Calculated properties

## monoclinic NiV2O6 (nickel(II) metavanadate) (C2/c, no. 15), neutral O(i) defect, simulation box of 36 atoms
PBEsol results
total spin magnetic moment of the cell: 8 Bohr magnetons
largest on-site spin moment: 1.497 Bohr magnetons

## ordered MoS0.5SeTe0.5, Sb(Te) defect in a sheet, Sb doping level: 25%
LDA results
remark: doubtful: the moment doesn't fit the electron count, so bands are partly filled on this k-mesh
total spin magnetic moment of the cell: 0.573 Bohr magnetons
largest on-site spin moment: 0.103 Bohr magnetons

## zinc-blende Si0.5Ge0.5, Re(Si) defect, 1 out of 27
r2SCAN results
total spin magnetic moment of the cell: 1 Bohr magnetons
largest on-site spin moment: 0.663 Bohr magnetons

## orthorhombic LiMnPO4 (lithium manganese(II) phosphate) (Cmcm, no. 63), neutral V(P) defect, simulation box of 28 atoms
vdW-DF2 results
remark: not the ground state
total spin magnetic moment of the cell: 15 Bohr magnetons
largest on-site spin moment: 3.480 Bohr magnetons

## rhombohedral Al3 Ga2 In2 P7 (R3m, no. 160), neutral V(Ga) defect (site 2 of 2), simulation box of 42 atoms
r2SCAN+D3(BJ)-ATM results
remark: doubtful: the moment doesn't fit the electron count, so bands are partly filled on this k-mesh
total spin magnetic moment of the cell: 2.112 Bohr magnetons
largest on-site spin moment: 0.376 Bohr magnetons

## trigonal Cr1 La1 O8 P2 (P-3, no. 147), neutral Cr(P) defect, simulation box of 36 atoms
r2SCAN results
total spin magnetic moment of the cell: 10 Bohr magnetons
largest on-site spin moment: 2.513 Bohr magnetons

## beta-manganese(IV) oxide, neutral V(Mn) defect, simulation box of 24 atoms
HSE06 results
total spin magnetic moment of the cell: 3 Bohr magnetons
largest on-site spin moment: 2.495 Bohr magnetons

## trigonal Ba5 Co5 O14 (P-3m1, no. 164), S(O) defect (site 1 of 3), 1 out of 14
PBEsol results
total spin magnetic moment of the cell: 11 Bohr magnetons
largest on-site spin moment: 2.587 Bohr magnetons